{"formula": "hydroxylated wurtzite ZnO(0001) (5.6 bridging OH/nm²)", "case": "surface Zn atom (bonded to 4 O; 1.3 Å below the adsorbate-free surface's top heavy atom; one of 2 alike) beside the adsorbed product of the step O-H* + InCp → O-In* + CpH, coverage 0.92 per nm²", "xc": "r²SCAN ΔSCF on r²SCAN+rVV10 geometries", "remark": "its lab check passed, but had no case like this; the slab has an unscreened polarization field; the product may have lower forms", "screening component of the substrate-referenced zinc 2p3/2 binding-energy shift [eV]": 0.05}